When Nb2CAs MAX phase is calculated with r²SCAN, the shear modulus μ is 131 GPa and the tensile modulus is 327 GPa.
When Zr3Al2SiC5 (space group P6_3mc, no. 186) is calculated with r2SCAN+rVV10, the shear modulus μ is 136 GPa and the tensile modulus is 332 GPa.
We ran r²SCAN on FeCo3AlSi (space group P3m1, no. 156) and found that its shear modulus μ is 125 GPa and its tensile modulus is 314 GPa.
We ran r²SCAN on ScZrTiB6 (space group P6mm, no. 183) and found that its shear modulus μ is 240 GPa and its tensile modulus is 535 GPa.